r²SCAN shifted to the HSE06 gap run on K3Ca(CO3)(PO4) (space group P2_1/m) finished: onset of direct absorption at 1 per μm = 7.46 eV, calculated onset above band gap = 1.28 eV, onset of direct absorption at 10 per μm = 8.35 eV, direct absorption at 589 nm = 0.00 per μm, efficiency of an ideal solar cell 0.5 μm thick by direct absorption = 0.0 %
r2SCAN meta-GGA run on Li2Sr3 (space group P42/mnm) finished: interband ε2 (0.5 eV) = 96, interband ε2 (0.75 eV) = 36, interband ε2 (1 eV) = 18, interband ε2 (1.25 eV) = 9.5, interband ε2 (1.5 eV) = 5.5, interband ε2 (2 eV) = 2.4